crystal; space group; functional; result
Mg5IrPd4; P4/mmm, tetragonal; r2SCAN meta-GGA; "field gradient Vzz (Ir) 7.32 ×10²¹ V/m²; field gradient's asymmetry (Ir) 0.00; quadrupole coupling size (Ir) 145 MHz; highest NQR line (Ir) 72.3 MHz"
La8Ni2Ir; C2/m, monoclinic; r2SCAN meta-GGA; "field gradient Vzz (Ir) -22.8 ×10²¹ V/m²; field gradient's asymmetry (Ir) 0.28"